CrTh2N3 (Immm): calculated and measured properties

Density: calculated: r2SCAN+rVV10 10.63 g/cm³; GGA-PBEsol 10.95 g/cm³; r2SCAN meta-GGA 10.55 g/cm³ | expt.: 10.623 g/cm³ (U2CrN3 type, X-ray density)